Computed values

Compound  Symmetry  Case  Functional  Result
hexagonal intermetallic LaHgGa  P-6m2  -  DFT-LDA  near-Fermi-level density of states (DOS, window half-width ≈ 0.2 eV) 0.776 states/eV per atom; mean magnitude of the group velocity on the Fermi surface 4.076 10⁵ m/s
β-MoB  Cmcm  -  DFT (PBEsol)  near-Fermi-level density of states (DOS, window half-width ≈ 0.2 eV) 0.445 states/eV per atom; mean magnitude of the group velocity on the Fermi surface 5.796 10⁵ m/s; direction-averaged Drude plasma frequency 6.795 eV; orientation-averaged ρλ product 7.089 10⁻¹⁶ Ω m²
tetragonal strontium titanium niobium oxide Sr2TiNbO6  I4/m  (001) plane strained biaxially by +3%, remaining dimensions unchanged  r2SCAN+rVV10  near-Fermi-level density of states (DOS, window half-width ≈ 0.2 eV) 0.229 states/eV per atom
NiAl6  R-3m  -  MS2  near-Fermi-level density of states (DOS, window half-width ≈ 0.2 eV) 0.388 states/eV per atom
fluorite-type titanium hydride  -  P = 9 GPa  DFT (PBE)  near-Fermi-level density of states (DOS, window half-width ≈ 0.2 eV) 0.551 states/eV per atom; mean magnitude of the group velocity on the Fermi surface 1.971 10⁵ m/s
orthorhombic tantalum titanium silicide TaTi3Si4  Pmmm  -  SCAN  near-Fermi-level density of states (DOS, window half-width ≈ 0.2 eV) 0.562 states/eV per atom
cubic silver  Im-3m  -  DFT (PBE)  near-Fermi-level density of states (DOS, window half-width ≈ 0.2 eV) 0.289 states/eV per atom; mean magnitude of the group velocity on the Fermi surface 13.66 10⁵ m/s; C11 83.09 GPa; C12 92.09 GPa; C44 53.13 GPa
tetragonal tantalum vanadium sulfide TaVS5  I4mm  -  r2SCAN meta-GGA  near-Fermi-level density of states (DOS, window half-width ≈ 0.2 eV) 0.565 states/eV per atom
Mo2Pt  R32  -  DFT (PBEsol)  near-Fermi-level density of states (DOS, window half-width ≈ 0.2 eV) 0.847 states/eV per atom
monoclinic cobalt platinum palladium silicide CoPtPd2Si4  Pm  -  DFT (PBE)  near-Fermi-level density of states (DOS, window half-width ≈ 0.2 eV) 0.269 states/eV per atom
trigonal hafnium ditelluride  P-3m1  -  DFT-LDA  near-Fermi-level density of states (DOS, window half-width ≈ 0.2 eV) 0.304 states/eV per atom; mean magnitude of the group velocity on the Fermi surface 5.513 10⁵ m/s
Pd2GeSi  P21  -  DFT (PBEsol)  near-Fermi-level density of states (DOS, window half-width ≈ 0.2 eV) 0.295 states/eV per atom